Simulation summary

Sc-Rh-Ga compound ScRhGa4 [Cmcm] by r2SCAN -> imaginary part of the interband dielectric function at 3 eV 18, imaginary part of the interband dielectric function at 5 eV 8.5
La-Pd-Ag compound LaPdAg [P-62m] by r2SCAN -> imaginary part of the interband dielectric function at 3 eV 12, imaginary part of the interband dielectric function at 5 eV 7.1
NaPdH2 [P4/mmm] by r2SCAN -> imaginary part of the interband dielectric function at 3 eV 2.9, imaginary part of the interband dielectric function at 5 eV 1.9
Ca3Au4Sn [R-3m] by r2SCAN -> imaginary part of the interband dielectric function at 0.5 eV 77, imaginary part of the interband dielectric function at 0.75 eV 46, imaginary part of the interband dielectric function at 1 eV 40, imaginary part of the interband dielectric function at 1.25 eV 34, imaginary part of the interband dielectric function at 1.5 eV 26, imaginary part of the interband dielectric function at 2 eV 21
Ni-Pt-Al compound NiPtAl [I4mm] by r2SCAN -> imaginary part of the interband dielectric function at 0.5 eV 72, imaginary part of the interband dielectric function at 0.75 eV 46, imaginary part of the interband dielectric function at 1 eV 26, imaginary part of the interband dielectric function at 1.25 eV 22, imaginary part of the interband dielectric function at 1.5 eV 15, imaginary part of the interband dielectric function at 2 eV 11
Sc6Rh5Cu [Immm] by r2SCAN -> imaginary part of the interband dielectric function at 3 eV 6.8, imaginary part of the interband dielectric function at 5 eV 13
beta-LiAl [Fd-3m] by r2SCAN -> imaginary part of the interband dielectric function at 3 eV 29, imaginary part of the interband dielectric function at 5 eV 2.5
Co2O(PO4) [I41/amd] by r2SCAN+U -> imaginary part of the interband dielectric function at 0.5 eV 18, imaginary part of the interband dielectric function at 0.75 eV 8.8, imaginary part of the interband dielectric function at 1 eV 4.3, imaginary part of the interband dielectric function at 1.25 eV 1.8, imaginary part of the interband dielectric function at 1.5 eV 1.1, imaginary part of the interband dielectric function at 2 eV 1.1
Pt6Ba2BP [R-3m] by r2SCAN -> imaginary part of the interband dielectric function at 0.5 eV 88, imaginary part of the interband dielectric function at 0.75 eV 44, imaginary part of the interband dielectric function at 1 eV 19, imaginary part of the interband dielectric function at 1.25 eV 17, imaginary part of the interband dielectric function at 1.5 eV 18, imaginary part of the interband dielectric function at 2 eV 21
Nb3Sb [Pm-3n] by r2SCAN -> imaginary part of the interband dielectric function at 3 eV 22, imaginary part of the interband dielectric function at 5 eV 9.0
cobalt silicide (Co3Si) [P63/mmc] by r2SCAN -> imaginary part of the interband dielectric function at 0.5 eV 52, imaginary part of the interband dielectric function at 0.75 eV 49, imaginary part of the interband dielectric function at 1 eV 46, imaginary part of the interband dielectric function at 1.25 eV 43, imaginary part of the interband dielectric function at 1.5 eV 37, imaginary part of the interband dielectric function at 2 eV 23
Ca-Sc-In compound CaSc2In3 [P4/mmm] by r2SCAN -> imaginary part of the interband dielectric function at 3 eV 12, imaginary part of the interband dielectric function at 5 eV 8.5
Fe-Pd-Ag compound FePd4Ag [Pmmm] by r2SCAN -> imaginary part of the interband dielectric function at 0.5 eV 51, imaginary part of the interband dielectric function at 0.75 eV 45, imaginary part of the interband dielectric function at 1 eV 38, imaginary part of the interband dielectric function at 1.25 eV 36, imaginary part of the interband dielectric function at 1.5 eV 36, imaginary part of the interband dielectric function at 2 eV 22
rhodium titanium telluride (RhTiTe4) [C2/m] by r2SCAN+rVV10 -> imaginary part of the interband dielectric function at 3 eV 13, imaginary part of the interband dielectric function at 5 eV 6.5
ZrMnPt2 [I4/mmm] by r2SCAN -> imaginary part of the interband dielectric function at 3 eV 15, imaginary part of the interband dielectric function at 5 eV 12
Hf-Au-Al compound Hf2AuAl [Amm2] by r2SCAN -> imaginary part of the interband dielectric function at 3 eV 11, imaginary part of the interband dielectric function at 5 eV 9.6